Computed values

MgHgZn3S3Te2 (Cm); DFT (r2SCAN); hole conductivity effective mass (directional harmonic mean): 0.419 m₀
Ba2Bi2O2Te2S (C2/m); DFT-PBEsol (remark: doubtful); hole conductivity effective mass (directional harmonic mean): 0.408 m₀
Sn3S3Se2Te (R3); rVV10 (remark: doubtful: the gap is so narrow that the bands may be inverted); hole conductivity effective mass (directional harmonic mean): 0.585 m₀
BeMg2ZnSeTe3 (Amm2); DFT-PBEsol; hole conductivity effective mass (directional harmonic mean): 0.334 m₀; G_H: 18.71 GPa; Young's modulus (Voigt–Reuss–Hill average): 49.56 GPa; polycrystalline Poisson's ratio ν (Hill average): 0.325; polycrystalline longitudinal sound velocity: 4.027 km/s
Al7P5As2 (R3m); DFT (r2SCAN); hole conductivity effective mass (directional harmonic mean): 0.430 m₀
AuAlSe2O8 (C2/m); DFT-PBEsol (remark: doubtful); hole conductivity effective mass (directional harmonic mean): 4.011 m₀
K2LiScI6 (I4/m); r2SCAN+D3(BJ)-ATM; hole conductivity effective mass (directional harmonic mean): 1.431 m₀
Mg2HgP2 (P3m1); GLLB-SC; hole conductivity effective mass (directional harmonic mean): 0.593 m₀
Ba2CdTeO6 (R-3); LDA (VWN) (remark: doubtful); hole conductivity effective mass (directional harmonic mean): 1.480 m₀
InGa3Al2P2As4 (P1); DFT-PBEsol; hole conductivity effective mass (directional harmonic mean): 0.171 m₀; G_H: 40.84 GPa; Young's modulus (Voigt–Reuss–Hill average): 103.1 GPa; maximum zone-centre vibrational frequency of the computational cell: 421.7 cm-1; enthalpy of mixing ΔH_mix from the Cm end members Ga2AlPAs2 and In2AlPAs2: 8.262 meV atom⁻¹; polycrystalline Poisson's ratio ν (Hill average): 0.262
Pb7HgTe8 (Pmmm); DFT (r2SCAN) (remark: doubtful: the gap is so narrow that the bands may be inverted); hole conductivity effective mass (directional harmonic mean): 0.113 m₀
Cd2Si2As3N (C2); hybrid DFT (HSE06) (remark: doubtful); hole conductivity effective mass (directional harmonic mean): 0.562 m₀
K2SrSiO4 (I-42m); MGGAC (remark: doubtful); hole conductivity effective mass (directional harmonic mean): 3.044 m₀
RbSnAlF6 (P1); DFT (r2SCAN); hole conductivity effective mass (directional harmonic mean): 2.172 m₀; G_H: 14.02 GPa; Young's modulus (Voigt–Reuss–Hill average): 35.25 GPa; polycrystalline Poisson's ratio ν (Hill average): 0.257; polycrystalline longitudinal sound velocity: 3.247 km/s; aggregate shear-wave velocity V_S: 1.856 km/s
Mg2HgZnS4 (P3m1); DFT-PBEsol; hole conductivity effective mass (directional harmonic mean): 0.419 m₀; G_H: 19.41 GPa; Young's modulus (Voigt–Reuss–Hill average): 52.71 GPa; elastic tensor component C11: 87.72 GPa; elastic tensor component C12: 49.94 GPa
Cs2SnGeF2Br4 (Pm); r2SCAN+SOC (remark: doubtful); hole conductivity effective mass (directional harmonic mean): 1.652 m₀
CaZrSiGeO7 (P1); DFT-PBEsol (remark: doubtful); hole conductivity effective mass (directional harmonic mean): 3.106 m₀
Mg3ZnGe2O8 (Cm); DFT (LDA) (remark: doubtful); hole conductivity effective mass (directional harmonic mean): 2.139 m₀
B4AsP3 (P-43m); MS1; hole conductivity effective mass (directional harmonic mean): 0.298 m₀; enthalpy of mixing ΔH_mix from the F-43m end members BP and BAs: 12.92 meV atom⁻¹
SrGeN2 (I-42d); GLLB-SC; hole conductivity effective mass (directional harmonic mean): 1.542 m₀
K2Tl2SeS3 (Fmm2); DFT-PBEsol; hole conductivity effective mass (directional harmonic mean): 0.961 m₀; G_H: 12.78 GPa; Young's modulus (Voigt–Reuss–Hill average): 32.43 GPa; maximum zone-centre vibrational frequency of the computational cell: 285.4 cm-1; enthalpy of mixing ΔH_mix from the I4/mcm end members KTlSe2 and KTlS2: 3.721 meV atom⁻¹; polycrystalline Poisson's ratio ν (Hill average): 0.269
BiCrO3 (R-3c); PBEsol+SOC (remark: not the ground state; doubtful: the gap is so narrow that the bands may be inverted); hole conductivity effective mass (directional harmonic mean): 2.236 m₀
Be2CdZnTe4 (I-4); DFT (r2SCAN); hole conductivity effective mass (directional harmonic mean): 0.285 m₀
MgZnSi2Sb4 (I-4); DFT-PBEsol; hole conductivity effective mass (directional harmonic mean): 0.108 m₀